According to PBEsol, an Al_Zn center in ZnCu₄Ca₂Ge₃ (P4̄m2, tetragonal) (1 in 4) has a substitution energy of -0.37 eV. According to PBEsol, an Ag_Rh center in Rh₃V (Pm3̄m, cubic) (1 in 24) has a substitution energy of 1.49 eV. At the LDA level, a P_O center (site 2 of 2) in YK₃B₂O₆ (Pnnm, orthorhombic) (1 in 24) (remark: doubtful: it includes the strain energy of another functional's geometry) shows a substitution energy of 7.10 eV. According to r2SCAN, Si substituting for Ga (site 1 of 2) in Ga4Al2P3As3 (P-4m2) (1 in 16) (remark: doubtful) has a substitution energy of 1.66 eV.